With rev-vdW-DF2, we obtain for Rh(CH2CHCHCH2)Cp adsorbed on Rh(111) precovered with 5.7 NH per nm² (1.57 nm² cell) a shortest Rh(adsorbate)–Rh(surface) bond length of 2.52 angstrom, a nearest surface Rh distance from adsorbate C of 2.09 angstrom, a longest Rh-C bond length in the adsorbate of 2.23 angstrom and a longest C-C bond length in the adsorbate of 1.50 angstrom. Calculations on the band of the antisymmetric Hf-Cl stretch of Cl bonded to Hf (one mode per cell) at the reacting site before the step O-HfCl3* + H2Se → O-HfCl2(SeH)* + HCl (earlier: HfCl4 binds at O-H and loses Cl as HCl) on low-cristobalite SiO2(101) (single-silanol coverage: 4.9 nm⁻²) (1.6 nm² cell) with rev-vdW-DF2 (remark: such values missed their lab check in r2SCAN+rVV10; less sure, as it couples to atoms that were held) yield a harmonic vibrational frequency of 347 1/cm. With r2SCAN molecular dynamics, we obtain for the recoil ejection of Ge from the surface of p(2×2)-reconstructed Ge(100) slab (initially adsorbate-free, tilted dimers) with O added at a surface density of 3.1 nm⁻² (kick along the outward normal to the Ge atom, which has 1 Ge-Ge and 3 Ge-O bonds to the surface and is outermost, 1.28 nm² cell at 0 K, one trajectory after a recoil of 4.322 eV, the departing fragment being the kicked atoms with any ligands that hung on them, less any that have broken away) (remark: may be off, as the trajectory didn't conserve energy well) an out-of-plane kinetic energy of the departing fragment at 235.39 fs of 0.23 eV. Calculations on CH3C(CH2)NCH adsorbed on the (010) surface of NiSi with mixed Ni/Si termination (lattice parameters b < a < c) with rev-vdW-DF2 yield a net Bader charge of the adsorbate of -1.74 e, a Δφ on adsorption at 1.16 nm² per adsorbate of -0.80 eV and an ω_max of the adsorbate (harmonic) of 3053 1/cm. With r2SCAN with HSE06 band edges, we obtain for the Cd_{Zr} defect in HfZrO4 (space group P21, no. 4) (an ordered alloy, with the pure elements as reservoirs) (remark: not checked against measurements) a defect formation energy E^f for a mid-gap Fermi level of 7.53 eV and a favored charge state for the Fermi level at the gap center of -2 e. With r2SCAN with HSE06 band edges, we obtain for Bi at the Al position in ordered In0.5Al0.5P (space group P-4m2, tetragonal) a zero-phonon line (ZPL) for electron capture at q = +1 of 1.36 eV, a Franck–Condon relaxation energy on electron trapping by the +1 charge state of 0.20 eV, a mean energy of the phonons coupled to electron capture by a center of charge +1 of 39 meV, a lower bound on the Huang–Rhys factor S for electron capture in charge state +1 of 5.1, a classical barrier for nonradiative electron capture in the +1 charge state of 1.73 eV and a PL band width W(300 K) for electron capture by the +1 state of 0.26 eV. Calculations on gaseous SiHMe2 (name: hydridodimethylsilicon) with G0W0@ωB97X-D3(BJ)//ωB97X-D3(BJ) (remark: not checked against measurements) yield an ionization energy of occupied level 1, counted from the highest, degenerate levels grouped of 7.9 eV, an ionization energy of occupied level 2, counted from the highest, degenerate levels grouped of 11.4 eV, an ionization energy of occupied level 3, counted from the highest, degenerate levels grouped of 11.6 eV, an ionization energy of occupied level 4, counted from the highest, degenerate levels grouped of 11.8 eV, an ionization energy of occupied level 5, counted from the highest, degenerate levels grouped of 14.2 eV and an ionization energy of occupied level 6, counted from the highest, degenerate levels grouped of 14.6 eV. Calculations on one Si atom on a suspended h-BN monolayer with a B-centred tetravacancy (the B and its three nearest neighbours removed) (where it lands) with r2SCAN+rVV10 yield a harmonic wavenumber ν̃ of the highest-frequency guest mode (rigid membrane) of 370 1/cm, a wavenumber of the guest's 2nd highest vibration in the harmonic approximation (sheet immobilised) of 357 1/cm and a wavenumber of the guest's 3rd highest vibration in the harmonic approximation (sheet immobilized) of 124 1/cm. With r²SCAN, we obtain for Y- and Mo-codoped o-HfO2 (Pca2₁), Y at 12.5% and Mo at 6.25% of the cation sublattice (stress-free, one quasi-random Hf26Y4Mo2O64 cell, single domain, axis 1 the long one and 3 along the polarization as counted from fluorite) (remark: not checked against measurements) a 33 component of the piezoelectric strain tensor d of -2.3 pm/V, a 31 component of the piezoelectric strain tensor d of -7.4 pm/V, a 32 component of the piezoelectric strain tensor d of -1.6 pm/V, a 15 component of the piezoelectric strain tensor d of -5.5 pm/V, a 24 component of the piezoelectric strain tensor d of 6.9 pm/V and an effective piezoelectric coefficient d33,f of a clamped film along c of -4.48 pm/V. Calculations on oxygen vacancy in amorphous indium–gallium–zinc oxide (In:Ga:Zn atomic ratio 1:3:2) (mean over sites) with DD-PBE0 + transition-state theory with r2SCAN prefactors (remark: a learned potential made the glass; not checked against measurements; in r2SCAN it would probably ionise first at some sites; a larger cell would probably lower r2SCAN's barrier at some sites) yield a log₁₀ Γv (Γv in s⁻¹), minimum-barrier vacancy hop, charge 0, T = 100 °C of -5.7, a log₁₀ Γv (Γv in s⁻¹), minimum-barrier vacancy hop, charge 0, T = 250 °C of -0.2 and a log₁₀ Γv (Γv in s⁻¹), minimum-barrier vacancy hop, charge 0, T = 400 °C of 2.9. Calculations on the H_{i}-N_{O} associate in cubic Y2O3 (charge +1, spin 1/2, about C1 symmetry) with HSE (remark: this charge is never the stable one) yield a net unpaired spin on all hydrogen atoms combined of 0.05 electrons, a net unpaired spin on all nitrogen atoms combined of 0.73 electrons, a net unpaired spin on all oxygen atoms combined of 0.20 electrons and a net unpaired spin on all yttrium atoms combined of 0.02 electrons. With transition-state theory on r2SCAN+rVV10, we obtain for one Kr atom in amorphous phase of TiSi2O6 (at one cell's bottleneck, in a ring of 4 Ti, 4 Si and 8 O atoms, centred 1.81 Å from the nearest atom of the undisturbed glass, closest contact Kr to O 2.78 Å) (remark: not checked against measurements; a learned potential made the glass; bonds of the glass change; uncertain by an order of magnitude or more; a real film may be far more permeable) a log10(P in mol/m/s/Pa) for the given cell, dilute-gas regime, 25 °C of -48.6, a log10(P in mol/m/s/Pa) for the given cell, dilute-gas regime, 200 °C of -35.9, a log10(P in mol/m/s/Pa) for the given cell, dilute-gas regime, 400 °C of -29.5 and a log10(P in mol/m/s/Pa) for the given cell, dilute-gas regime, 900 °C of -23.0. Calculations on the Al_{i} defect in Ni2Si (space group Pnma, no. 62) with r²SCAN (remark: not checked against measurements; it pushes an atom of Si off its site) yield a solution energy of Al relative to bulk Al of 3.03 eV. Calculations on the gas-phase dissociation W(CO)4(thf) → W(CO)3(thf) + CO (thf: tetrahydrofuran) with ωB97M-V//ωB97X-D3(BJ) (remark: not checked against measurements) yield a BDE(0 K) of 1.78 eV. With r2SCAN ΔSCF, we obtain for an O atom (neighbours Ga at 1.85 Å (which has 4 O), Zn at 1.97 Å (4 O), Zn at 2.10 Å (4 O), In at 2.24 Å (6 O); 3.59 Å from the defect) at an O vacancy (charge 0; the missing O was bonded to 2 In and 2 Zn; nearest metals In at 1.8 Å, In at 1.9 Å, Zn at 2.0 Å, Zn at 2.6 Å and Ga at 3.7 Å) in In-Ga-Zn oxide (amorphous, 5:1:6 metal atomic ratio) (remark: not checked against measurements; a learned potential made the glass) an O 1s chemical shift in binding energy, referenced to the average of all O sites in the defect-free film of 0.73 eV. With DFT-LDA, we obtain for perovskite-phase BaTiO3 with 2 erbium substituted for titanium and 1 oxygen vacancy for every 8 formula units (lowest arrangement found, stress-free, space group P1, pseudocubic axes a ≤ b ≤ c) (remark: not checked against measurements) an a-axis lattice constant of 4.028 angstrom, a unit-cell dimension b of 4.032 angstrom, a cell length c of 4.067 angstrom, a V/f.u. of 66.04 Å³, a mean bridging-anion bond angle between neighbouring octahedra of 170.5 ° and a greatest deviation of any interaxial angle from 90° of 0.2 °. Calculations on the Sr_{Hf}-Ba_{Hf} associate in monoclinic HfO2 (in its lowest form at each charge) with HSE (remark: not checked against measurements) yield a ΔEf (q = -2, EF = E_VBM) at a hydrostatic volume change ΔV/V0 = -1.5% of 575 meV, a ΔEf (q = -2, EF = E_VBM) at a hydrostatic volume change ΔV/V0 = +1.5% of -559 meV, a change in defect formation energy at -2% biaxial strain in the (001) plane for charge state -2, with the Fermi level at the VBM of 1180 meV, a change in defect formation energy at +2% biaxial strain in the (001) plane for charge state -2, with the Fermi level at the VBM of -1207 meV, a formation energy change ΔE_form at the VBM for defect charge -2 (uniaxial stress ∥ [100], -1% strain) of 294 meV and a formation energy change ΔE_form at the VBM for defect charge -2 (uniaxial stress ∥ [100], +1% strain) of -314 meV. With r²SCAN, we obtain for In-doped MgZnO2 (Pmc2₁) with 3.12% of the Zn sites replaced by In (6.6×10²⁰ cm⁻³) (ordered alloy, periodic array of neutral dopants, at the undoped r2SCAN lattice, no spin-orbit coupling) (remark: not checked against measurements) a M_rms·V_cell for dopant scattering of electrons (q = 0.56 Å⁻¹, states 0.78 eV from Ec) of 220 eV Å³. With r²SCAN, we obtain for the v_{Ga}-O_{N} associate in GaN (net spin 2 μB at charge 0 and 1 μB at charge -1) (remark: the spin is unsure) a mass-weighted displacement ΔQ between charge states 0 and -1 of 1.35 amu^½ Å and a maximum ionic displacement between the 0 and -1 charge states of 0.07 angstrom. Calculations on a Hf atom (bonded to 8 O at 2.04 to 2.34 Å; 3.2 Å from the defect's centre; 2.0 Å into the amorphous HfO2 from the interface) at interstitial O (charge 0; 3.4 Å into the amorphous HfO2 from the interface) in a stack of amorphous HfO2 film on amorphous SiO2 with PBEsol ΔSCF on HSE06 geometries (remark: atoms' shifts narrowly missed their lab check; one small model of the interface; the frozen core made Hf's shifts 21% too large in test molecules) yield a hafnium 4f binding energy minus its average over the interior of the amorphous HfO2 lacking the defect of 0.19 eV, a Hf 4f binding energy shift due to initial-state effects, relative to the line averaged over the interior of the amorphous HfO2 before the defect is introduced of 0.20 eV and a final-state relaxation component of the hafnium 4f photoemission shift from the average line inside the amorphous HfO2 before the defect is introduced of -0.01 eV. Calculations on an O atom (bonded to 1 Ga and 3 Zn; 3.11 Å from the defect) at an O vacancy holding one H (charge -1; as H on metal; the missing O was bonded to 4 Zn; nearest metals Zn at 1.8 Å, Zn at 1.8 Å, Zn at 2.0 Å, Zn at 2.2 Å and Ga at 3.1 Å) in amorphous Ga-Zn oxide (Ga:Zn = 1:2) with r²SCAN (remark: not checked against measurements; a learned potential made the glass; it may ionize in a larger cell; metals trap two of the electrons, and in HSE06 such forms are almost never as stable as charge +1; without the cell's charged background, about 0.2 eV higher per unit of positive charge; with the core hole its sign may differ) yield an O 1s XPS binding energy shift (initial-state approximation) referenced to the mean of all O sites in the defect-free film of 0.02 eV and a change in the atom's initial-state O 1s binding energy on introducing the defect of -0.29 eV. With DD-PBE0, we obtain for interstitial H in amorphous In-Hf oxide (In:Hf = 5:1) (remark: a learned potential made the glass; not checked against measurements; leaves out levels buried in the valence band; some of its traps are shallow in r2SCAN, and may ionise in a larger cell) a site-to-site standard deviation of the filled KS defect state, q = -1, hydroxyl plus two trapped electrons of 0.33 eV. Calculations on the v_{P}-Mg_{In} associate in InP (charge +2, atom: Mg with 3 P at 2.44 Å, part of the defect) with r2SCAN ΔSCF (remark: such values missed their lab check, which had only other elements; one k-point can split like atoms by about 0.3 eV; the frozen core may make Mg's shifts 10 to 20% too large) yield a Mg 2p core-level binding energy shift relative to substitutional Mg on the In site in charge state -1 of 1.33 eV, an initial-state component of the Mg 2p XPS chemical shift, referenced to magnesium substituting for indium in the -1 charge state of 1.30 eV and a final-state contribution to the Mg 2p core-level shift relative to Mg on the In site in charge state -1 of 0.03 eV. Calculations on Ni on Si's site near the interface of pseudomorphic Si0.75Ge0.25 on Si(001) (1.9 Å into the Si from interface 1, at a site bonded to 4 Si) with HSE (remark: one site in one model) yield a total spin magnetisation in charge state -1 of 1 μ_B, a nearest-neighbour distance of the Ni atom (Ni–Si), q = -1 of 2.222 angstrom, an IAO charge of the Ni atom, charge state -1 of 0.47 e and a max. Hirshfeld spin per atom (Ni, q = -1) of 0.59 μ_B. With rev-vdW-DF2, we obtain for RuCl2(CO)3* + AlCl3* → RuCl(CO)3* + AlCl4* on RuAl(110) (Al/Ru termination) (remark: a much lower path may exist) a Ru-Cl bond length in the transition state (breaking bond) of 2.72 angstrom, a Cl–Al distance in the transition state, forming bond of 3.02 angstrom, a ν‡ (magnitude of the imaginary frequency, fixed slab) of 78 1/cm, a q_Bader(ads) at the TS of -1.99 e and a ZPVE correction to the forward barrier height of 0.01 eV. Calculations on Mn diffusing by the vacancy mechanism in RhAl (space group Pm-3m, no. 221) (on Rh's site, paired with a vacancy of Rh, rich limits set by the pure elements or spontaneous vacancies, ignoring other compounds) with optB86b-vdW on r2SCAN geometries (remark: the same calculation in r2SCAN missed its lab check; an upper bound; diffusion in real samples may be far faster) yield an activation energy of diffusion with equilibrium vacancies, Rh-rich of 4.98 eV and an activation energy of diffusion with equilibrium vacancies, Al-rich of 3.25 eV. Calculations on CH2CH2I on CH2CHCH2/Ir(111) at a precoverage of 2.9 CH2CHCH2/nm² (1.03 nm² cell) with optB88-vdW//rev-vdW-DF2 (remark: the same calculation in rev-vdW-DF2 missed its lab check on clean surfaces; the layer rearranges into a higher form than its reference, and a lower one may exist) yield an energy of formation from CH4(g), HI(g) and H2(g) of 1.09 eV and an E_ads − E_ads(clean surface), positive if weaker of 0.69 eV. Calculations on an O atom (bonded to 2 In and 2 Zn; to 2 In and 1 Zn without the defect; 3.11 Å from the defect) at an O vacancy (charge +2; the missing O was bonded to 1 Ga and 2 Zn; nearest metals Ga at 2.2 Å, Zn at 2.4 Å, Zn at 2.6 Å, Ga at 3.2 Å and Ga at 3.5 Å) in amorphous In-Ga-Zn oxide (In:Ga:Zn = 1:4:1) with r²SCAN (remark: not checked against measurements; a learned potential made the glass; includes a lasting rearrangement of the glass; without the cell's charged background, about 0.2 eV higher per unit of positive charge; with the core hole its sign may differ) yield an O 1s XPS binding energy shift (initial-state approximation) referenced to the mean of all O sites in the defect-free film of 0.04 eV and a change in the atom's initial-state O 1s binding energy on introducing the defect of 0.41 eV. Calculations on the gas-phase reaction Ru(dmbd)(CO)2 + Si(CH3)(OSiH3)3 → Ru(Si(OSiH3)3)(dmbd)(CH3)(CO)2 (second reactant: a molecular model of a methyl; surface modeled: a low-k organosilicate; dmbd: 2,3-dimethylbutadiene) with ωB97X-D3(BJ) (remark: the pair has a much lower bound form, so the molecule may stay on the site instead) yield a ΔS of reaction at 1 bar and 298 K of -219.6 J/(mol K) and a vibrational zero-point term in ΔrH of 8.2 kJ/mol. Calculations on perovskite-phase BaZrO3 with 1 magnesium substituted for zirconium and 1 oxygen vacancy for every 8 formula units (lowest arrangement found, stress-free, space group Cm, pseudocubic axes a ≤ b ≤ c) with GGA-PBEsol (remark: not checked against measurements; functionals disagree on whether it's polar; includes local shifts around the defects) yield an average Zr polar off-centering along a of 0.004 angstrom, an average polar shift of Zr in the b direction of 0.004 angstrom and an average polar shift of Zr in the c direction of 0.047 angstrom. With PBEsol on r2SCAN+rVV10 geometries, we obtain for a polar o-phase (Pca21) HfO2 (111) layer between two grounded Cr (111) contacts (6 cation planes thick, bcc Cr strained to fit the film, abrupt single-domain model, polarization counted from cubic fluorite) (remark: not checked against measurements; the electrode is strained by up to 5.6%; sensitive to spin) an out-of-plane E-field in the film (negative if depolarizing) of 2.8 MV/cm. With PBEsol on HSE06 geometries, we obtain for the Mg_{Al}-F_{O} associate in theta-Al2O3 (space group C2/m, no. 12) (charge -1, spin 1/2, on the O site with 3 Al at a mean 1.83 Å and the Al site with 6 O at a mean 1.93 Å, about C1 symmetry, nucleus: F with 2 Al at 1.85 to 1.89 Å and 1 Mg at 2.14 Å, part of the defect, 1.89 Å from the atom with the most spin) (remark: this charge is never the stable one) a site spin magnetisation (Voronoi-cell integration) of 0.074 electrons.